vdW-DF3-opt1 gives a neutral Sn vacancy (V<sub>Sn</sub>) in SnGe<sub>5</sub> in Pmm2 (24 atoms per supercell) an electronic DOS in a window of about ±0.4 eV centered on the Fermi energy of 0.258 states/eV per atom.
PBEsol predicts that Fe8Co in I4/mmm has an electronic DOS in a window of about ±0.4 eV centered on the Fermi energy of 0.854 states/eV per atom, a spin polarisation near the Fermi level of 23.52 % and a largest on-site spin moment of 2.416 μ_B.
PBEsol predicts that a neutral Al vacancy in RuCoNi2Al4 in P4/mmm (32-atom cell) has an electronic DOS in a window of about ±0.4 eV centered on the Fermi energy of 0.408 states/eV per atom, a spin polarisation near the Fermi level of 4.00 %, a total spin moment per cell of 1.726 μ_B and a largest on-site spin moment of 0.439 μ_B.
PBEsol predicts that a neutral Ni vacancy (V<sub>Ni</sub>) (site 3 of 4) in PtNi<sub>4</sub>CuAl<sub>6</sub> in P4mm (24 atoms per supercell) has an electronic DOS in a window of about ±0.4 eV centered on the Fermi energy of 0.354 states/eV per atom.
HSE06 gives Zn substituting for Al (10-fold site) in ScV4Al8 in I4/mmm (1 in 16) an electronic DOS in a window of about ±0.4 eV centered on the Fermi energy of 0.377 states/eV per atom.
HSE06 predicts that Sb substituting for C (Sb<sub>C</sub>) (site 1 of 3) in Cu<sub>2</sub>C<sub>3</sub>S<sub>3</sub> in P-1 (sublattice concentration 1/12) has an electronic DOS in a window of about ±0.4 eV centered on the Fermi energy of 0.184 states/eV per atom.
r2SCAN gives Se substituting for N (Se<sub>N</sub>) (site 6 of 6) in HfZr<sub>4</sub>NbN<sub>6</sub> in P3m1 (sublattice concentration 1/18) an electronic DOS in a window of about ±0.4 eV centered on the Fermi energy of 0.327 states/eV per atom.
r2SCAN predicts that Fe substituting for Ir (Fe<sub>Ir</sub>) in Ca<sub>5</sub>Ir<sub>3</sub>O<sub>12</sub> in P-62m (sublattice concentration 1/6) (remark: doubtful: the cells may be in different spin or electronic states, so their differences needn't come from the stated change) has an electronic DOS in a window of about ±0.4 eV centered on the Fermi energy of 0.278 states/eV per atom.
vdW-DF2 gives Y substituting for Pt in Pt3In2 in P63/mmc (1 in 24) an electronic DOS in a window of about ±0.4 eV centered on the Fermi energy of 0.282 states/eV per atom.
r2SCAN gives the neutral Ba self-interstitial (Ba<sub>i</sub>) in BaScP<sub>2</sub>O<sub>8</sub> in P-3m1 (36 atoms per supercell) an electronic DOS in a window of about ±0.4 eV centered on the Fermi energy of 0.505 states/eV per atom.
r²SCAN+SOC predicts that Sb substituting for Sc (Sb<sub>Sc</sub>) in AlB2-type ScB<sub>2</sub> in P6/mmm (sublattice concentration 1/8) has an electronic DOS in a window of about ±0.4 eV centered on the Fermi energy of 0.287 states/eV per atom.
mBEEF predicts that GeSi<sub>11</sub>C<sub>2</sub> in Cm has an electronic DOS in a window of about ±0.4 eV centered on the Fermi energy of 0.033 states/eV per atom.
SG4 predicts that Ge substituting for Ga (Ge<sub>Ga</sub>) in LaIr<sub>2</sub>Ga<sub>2</sub> in I4/mmm (sublattice concentration 1/10) has an electronic DOS in a window of about ±0.4 eV centered on the Fermi energy of 0.452 states/eV per atom.
HISS predicts that a neutral Ir vacancy (V<sub>Ir</sub>) (14-fold site) in Ir<sub>3</sub>RhIn<sub>4</sub> in I4/mmm (32 atoms per supercell) has an electronic DOS in a window of about ±0.4 eV centered on the Fermi energy of 0.337 states/eV per atom.
LDA predicts that Ni<sub>2</sub>AlO<sub>4</sub> in I4<sub>1</sub>/amd has an electronic DOS in a window of about ±0.4 eV centered on the Fermi energy of 0.579 states/eV per atom, a spin polarisation near the Fermi level of 70.79 % and a largest on-site spin moment of 1.121 μ_B.
r²SCAN+SOC gives neutral Nb on the Zr site (Nb<sub>Zr</sub>) in Zr<sub>2</sub>Nb<sub>2</sub>C<sub>3</sub> in R-3m (28 atoms per supercell) an electronic DOS in a window of about ±0.4 eV centered on the Fermi energy of 0.491 states/eV per atom.
PBEsol predicts that Ru substituting for Ir (Ru<sub>Ir</sub>) (site 1 of 2) in TaWIr<sub>3</sub>Co<sub>3</sub> in Amm2 (sublattice concentration 1/12) has an electronic DOS in a window of about ±0.4 eV centered on the Fermi energy of 0.729 states/eV per atom.
r2SCAN predicts that a neutral Pd-on-Zn antisite (13-fold site) in HfPdZn4 in P4/mmm (24-atom cell) has an electronic DOS in a window of about ±0.4 eV centered on the Fermi energy of 0.452 states/eV per atom.
HSE06 gives RuCuO<sub>4</sub> in P2<sub>1</sub>/c an electronic DOS in a window of about ±0.4 eV centered on the Fermi energy of 0.300 states/eV per atom.
PBEsol predicts that Hf substituting for Fe (Hf<sub>Fe</sub>) in CuAl2-type FeGe<sub>2</sub> (sublattice concentration 1/8) has an electronic DOS in a window of about ±0.4 eV centered on the Fermi energy of 0.562 states/eV per atom, a spin polarisation near the Fermi level of -29.22 % and a largest on-site spin moment of 1.774 μ_B.
rVV10 predicts that a neutral S vacancy (V<sub>S</sub>) (site 4 of 5) in TiMo<sub>3</sub>S<sub>5</sub>Se<sub>3</sub> in Cm (24 atoms per supercell) has an electronic DOS in a window of about ±0.4 eV centered on the Fermi energy of 0.416 states/eV per atom.
BEEF-vdW predicts that Ti substituting for Cr (Ti<sub>Cr</sub>) in CrCo<sub>2</sub>Zn<sub>2</sub> in I4/mmm (sublattice concentration 1/5) has an electronic DOS in a window of about ±0.4 eV centered on the Fermi energy of 0.821 states/eV per atom.
PBEsol predicts that Zn substituting for Si in HfNi2Si2 in I4/mmm (1 in 10) has an electronic DOS in a window of about ±0.4 eV centered on the Fermi energy of 0.597 states/eV per atom.
rev-vdW-DF2 gives Al substituting for Ni (Al<sub>Ni</sub>) in Mg<sub>2</sub>Ni<sub>3</sub>B in R-3m (sublattice concentration 1/12) an electronic DOS in a window of about ±0.4 eV centered on the Fermi energy of 0.415 states/eV per atom.
GAM predicts that Zn substituting for Ga (Zn<sub>Ga</sub>) in Zr<sub>2</sub>GaSb<sub>3</sub> in P-4m2 (sublattice concentration 1/4) has an electronic DOS in a window of about ±0.4 eV centered on the Fermi energy of 0.458 states/eV per atom.
HSE06 gives CaLaAl2Si2 in P-3m1 an electronic DOS in a window of about ±0.4 eV centered on the Fermi energy of 0.336 states/eV per atom.
r2SCAN gives a neutral Ni vacancy (V<sub>Ni</sub>) in MnNi<sub>2</sub>Zn in P4/mmm (32 atoms per supercell) an electronic DOS in a window of about ±0.4 eV centered on the Fermi energy of 0.359 states/eV per atom, a spin polarisation near the Fermi level of -12.27 %, a total spin moment per cell of 39.16 μ_B and a largest on-site spin moment of 3.880 μ_B.
PBEsol gives Ag substituting for Au (Ag<sub>Au</sub>) in Y<sub>3</sub>AuZn<sub>2</sub> in P-3m1 (sublattice concentration 1/6) an electronic DOS in a window of about ±0.4 eV centered on the Fermi energy of 0.839 states/eV per atom.
PBEsol predicts that Ni3CuO in Pm-3m has an electronic DOS in a window of about ±0.4 eV centered on the Fermi energy of 1.076 states/eV per atom.
WC predicts that As substituting for Se (As<sub>Se</sub>) in ZnSnCSe in I2<sub>1</sub>2<sub>1</sub>2<sub>1</sub> (As doping level: 25%) has an electronic DOS in a window of about ±0.4 eV centered on the Fermi energy of 0.246 states/eV per atom.
r2SCAN predicts that neutral Si on the Pd site (Si<sub>Pd</sub>) (site 1 of 3) in Sr<sub>2</sub>MgPd<sub>4</sub>Si<sub>3</sub> in P-4m2 (40 atoms per supercell) has an electronic DOS in a window of about ±0.4 eV centered on the Fermi energy of 0.447 states/eV per atom.
HSE06 predicts that Ge substituting for Si (Ge<sub>Si</sub>) (site 4 of 4) in Hf<sub>2</sub>PdNiSi<sub>4</sub> in Pm (sublattice concentration 1/16) has an electronic DOS in a window of about ±0.4 eV centered on the Fermi energy of 0.362 states/eV per atom.